Computed values

F-covered 4H-SiC(11-20) (bare starting surface, 3.7 F nm⁻²), reaction F(g) → F(surface), in-plane supercell area: 1.07 nm2 by RPBE//r²SCAN+rVV10 (remark: r2SCAN+rVV10 missed its lab check on metals) → mean reaction energy between zero coverage and this coverage -5.09 eV
monolayer H-terminated Ge(110) (one H per top Ge atom) after uptake of a further 4.4 H atoms per nm², reaction 1/2 H2(g) → H(surface), in-plane supercell area: 1.36 nm2 by rev-vdW-DF2//r²SCAN+rVV10 (remark: r2SCAN+rVV10 missed its lab check on metals; a rebuilt layer, which a real surface needn't reach) → mean reaction energy between zero coverage and this coverage 0.20 eV